DFT results

potassium manganese sulfide K2MnS2 (No. 72) by r2SCAN+rVV10 and HSE06 => position of the strongest infrared absorption band 257 cm⁻¹, IIR of the strongest band 333 km/mol, ΣI_IR 955 km/mol, highest LO frequency of the IR-active modes 330 cm⁻¹
Sr2NdTaO6 (P21/c) by r2SCAN meta-GGA => position of the strongest infrared absorption band 256 cm⁻¹, IIR of the strongest band 1549 km/mol, ΣI_IR 11344 km/mol, highest LO frequency of the IR-active modes 678 cm⁻¹
Ca2MgSbAs (No. 36) by r2SCAN+rVV10 and r2SCAN => position of the strongest infrared absorption band 185 cm⁻¹, IIR of the strongest band 381 km/mol, ΣI_IR 1659 km/mol, highest LO frequency of the IR-active modes 303 cm⁻¹
lanthanum molybdenum oxide La3Mo2O10 (No. 1) by r2SCAN+U and HSE06 => position of the strongest infrared absorption band 649 cm⁻¹, IIR of the strongest band 1533 km/mol, ΣI_IR 16924 km/mol, highest LO frequency of the IR-active modes 856 cm⁻¹
Sn2O(C4O4)·H2O (C2/m) by r2SCAN+rVV10 and r2SCAN => position of the strongest infrared absorption band 1501 cm⁻¹, IIR of the strongest band 4862 km/mol, ΣI_IR 18690 km/mol, highest LO frequency of the IR-active modes 3188 cm⁻¹
MnSbS2Cl (No. 62) by r2SCAN+rVV10 and PBEsol+U => position of the strongest infrared absorption band 124 cm⁻¹, IIR of the strongest band 833 km/mol, ΣI_IR 2406 km/mol, highest LO frequency of the IR-active modes 341 cm⁻¹
Cu3PSe2S2 (Pmn21) by r2SCAN meta-GGA => position of the strongest infrared absorption band 414 cm⁻¹, IIR of the strongest band 474 km/mol, ΣI_IR 1182 km/mol, highest LO frequency of the IR-active modes 434 cm⁻¹
lanthanum manganese gallium oxide LaMnGaO5 (No. 55) by r2SCAN+U and HSE06 => position of the strongest infrared absorption band 417 cm⁻¹, IIR of the strongest band 1283 km/mol, ΣI_IR 7122 km/mol, highest LO frequency of the IR-active modes 722 cm⁻¹